| Crystal | Symmetry | Theory | Electron band mass [mₑ] |
|---|---|---|---|
| ordered Zn0.5Cd0.5Al2O4 | F-43m, no. 216 | PBE | 0.31 |